Compound	Space group	System	Theory	Remark	Result
Ba₂VN₃	Cmce	-	HSE06 with spin-orbit coupling where it matters, averaged at 300 K, over all directions	-	mean hole mass in HSE06 1.64 mₑ
Ca2TiO4	P4122	-	r2SCAN	-	lattice thermal conductivity along a at 300 K by the Boltzmann equation in r2SCAN 5.41 W/(m K); lattice thermal conductivity along b at 300 K by the Boltzmann equation in r2SCAN 5.41 W/(m K); lattice thermal conductivity along c at 300 K by the Boltzmann equation in r2SCAN 5.59 W/(m K); free path beyond which half of the heat is carried at 300 K by the Boltzmann equation in r2SCAN 43.5 nm; mean lattice thermal conductivity with one isotope of each element at 300 K by the Boltzmann equation in r2SCAN 5.50 W/(m K); share of the heat-carrying phonons' scattering that is by four-phonon collisions at 300 K by the Boltzmann equation in r2SCAN 4.2 %
MoBe₃	R3̄m	-	r2SCAN	-	spin polarisation of the current, negative for the minority spin 0.00 %; lowest plasma frequency of any direction 3.21 eV; highest plasma frequency of any direction 4.00 eV; resistivity times mean free path 19.4 10⁻¹⁶ Ω m²; resistivity times mean free path, along the best axis 17.5 10⁻¹⁶ Ω m²; resistivity times mean free path, along the worst axis 24.8 10⁻¹⁶ Ω m²
Mg2Te3O8	C2/c	wavelength: 248, thickness: 2000, diameter: 80, bias: 5, gap: HSE06, bands: semilocal, shift: 0.3	a photodiode's simulation (drift-diffusion from r²SCAN and HSE06, with an input set by hand)	with an input set by hand; for evenly absorbed light, since the calculation absorbs none	photodiode bandwidth 0.64 GHz; saturation current density 264.6 A/cm²
tricesium bismuthide (Cs₃Bi)	Fm3̄m	-	HSE06, with r²SCAN's spin-orbit correction	-	computed band gap in the photodiode 0.59 eV
ZrNb₃N₄	Pm3̄m	(100)-oriented surface	r2SCAN	-	surface energy 1.29 J/m²
KAuSe₂	P4/mbm	-	r2SCAN	-	bulk modulus 25 GPa
PtO2	P63mc	-	HSE06+D3	-	magnetic moment 0.00 μB per atom
Al₂CTe	I4̄2d	-	HSE06 with spin-orbit coupling	-	computed band gap 1.26 eV
CdIn3AsTe4	P1	-	r²SCAN+rVV10	-	magnetic moment 0.00 μB per atom
RbRhBi₃	P2₁/m	-	r²SCAN+rVV10	-	density 8.33 g/cm³; energy above competing phases 41 meV/atom; cohesive energy 3.15 eV/atom; states at Fermi level 0.49 per eV per atom
CuGeAsS	P3m1	-	r²SCAN+rVV10	-	magnetic moment 0.00 μB per atom